| Compound | Symmetry | System | Functional | Remark | Result |
|---|---|---|---|---|---|
| BABF | P-62c | silicon substitutional on boron (SiB) | r2SCAN with HSE06 band edges | further charges may be stable | transition level (1+/1-) above E_v 6.12 eV; transition level (1+/1-) below E_c 2.18 eV |
| lanthanum oxyselenide | P-3m1 | fluorine substitutional on oxygen (FO), optimal growth conditions for forming the defect | r2SCAN with HSE06 band edges | - | formation energy at the VBM for charge state +1 -2.52 eV |